Simulation summary

trigonal BaTa₂F₆ (space group P3̄1m) by MS2 (remark: doubtful: it includes the strain energy of another functional's geometry) → formation enthalpy -2.52 eV atom⁻¹
HfZr2Pt3Ga3 (space group Amm2) by LDA (remark: doubtful: it includes the strain energy of another functional's geometry) → formation enthalpy -0.99 eV atom⁻¹
rhombohedral Cd₅Se₄Te (space group R3m) by LDA → formation enthalpy -0.49 eV atom⁻¹
tetragonal SrPbN₂ (space group I4̄2d) by PET-OMat-S+D3(BJ) (machine-learned potential) → formation enthalpy -0.06 eV atom⁻¹
trigonal Hf₃S₂Se₃Te (space group P3m1) by r2SCAN+rVV10 → formation enthalpy -1.55 eV atom⁻¹
orthorhombic W₂Nb₂CN₃ (space group Amm2) by BEEF-vdW (remark: doubtful: it includes the strain energy of another functional's geometry) → formation enthalpy -0.61 eV atom⁻¹
rhombohedral Mg₂HfGeSe₆ (space group R3) by LDA (remark: doubtful: it includes the strain energy of another functional's geometry) → formation enthalpy -0.86 eV atom⁻¹
orthorhombic TaWPd₆ (space group Cmmm) by MS2 (remark: doubtful: it includes the strain energy of another functional's geometry) → formation enthalpy -0.27 eV atom⁻¹
rhombohedral LaBiSc₂O₆ (space group R3) by r²SCAN → formation enthalpy -3.18 eV atom⁻¹
Zr2CoGe (space group P21/m) by r2SCAN+rVV10 → formation enthalpy -0.61 eV atom⁻¹
tetragonal BaSrPb₂O₆ (space group I4̄2m) by MACE-MPA-0 (machine-learned potential) → formation enthalpy -1.85 eV atom⁻¹
BeZn5O6 (space group P31m) by r²SCAN → formation enthalpy -1.83 eV atom⁻¹
orthorhombic TeSe₃O₈ (space group Ama2) by HSE06+D3(BJ) → formation enthalpy -0.73 eV atom⁻¹
tetragonal In₄Ga₃AlAs₈ (space group P4̄m2) by PET-OMat-S (machine-learned potential) → formation enthalpy -0.28 eV atom⁻¹
hexagonal Nb₅AlC₂ (space group P6̄m2) by HSE06 (remark: doubtful: it includes the strain energy of another functional's geometry) → formation enthalpy -0.51 eV atom⁻¹
monoclinic CaAuO₂ (space group C2/m) by r²SCAN → formation enthalpy -1.74 eV atom⁻¹
trigonal Ni₂AuIn₂ (space group P3m1) by HSE06 (remark: doubtful: it includes the strain energy of another functional's geometry) → formation enthalpy -0.18 eV atom⁻¹
tetragonal Mg₂HfRh₄In (space group P4/mmm) by HSE06 (remark: doubtful: it includes the strain energy of another functional's geometry) → formation enthalpy -0.94 eV atom⁻¹
orthorhombic MgScAlO₄ (space group Imma) by optB88-vdW (remark: doubtful: it includes the strain energy of another functional's geometry) → formation enthalpy -3.42 eV atom⁻¹
cubic Rh₆Al₂B (space group Fm3̄m) by WC (remark: doubtful: it includes the strain energy of another functional's geometry) → formation enthalpy -0.53 eV atom⁻¹
triclinic Sr₂LaRuO₆ (space group P1̄) by GGA-PBEsol (remark: not the ground state) → formation enthalpy -2.43 eV atom⁻¹
Sc2Cu3Ga (space group R-3m) by r2SCAN+D3(BJ)-ATM → formation enthalpy -0.39 eV atom⁻¹
trigonal La₂SeSHF (space group P3m1), 1 + 1 superlattice by LDA (remark: doubtful: it includes the strain energy of another functional's geometry) → formation enthalpy -2.44 eV atom⁻¹
Cd2SnPbBi4 (space group I-4) by MS-B86bl → formation enthalpy 0.09 eV atom⁻¹
PdSnS2 (space group R-3m) by PET-OMAD-S (machine-learned potential) → formation enthalpy -0.37 eV atom⁻¹
Ti2S2SeTe (space group P3m1) by LDA → formation enthalpy -1.20 eV atom⁻¹
HfPtPdAu (space group I-4m2) by r2SCAN+rVV10 → formation enthalpy -0.87 eV atom⁻¹
InTaO4 (space group I41/a) by MACE-MPA-0+D3(BJ) (machine-learned potential) → formation enthalpy -2.46 eV atom⁻¹
orthorhombic Ni₅ZnAl₂ (space group Cmmm) by GGA-PBEsol → formation enthalpy -0.48 eV atom⁻¹
Cs4K3RbTe4 (space group P-43m) by MACE-MPA-0 (machine-learned potential) → formation enthalpy -1.03 eV atom⁻¹
rhombohedral BaPdInGa (space group R3m) by LDA (remark: doubtful: it includes the strain energy of another functional's geometry) → formation enthalpy -0.54 eV atom⁻¹
LuInSe2 (space group R-3m) by r²SCAN → formation enthalpy -1.44 eV atom⁻¹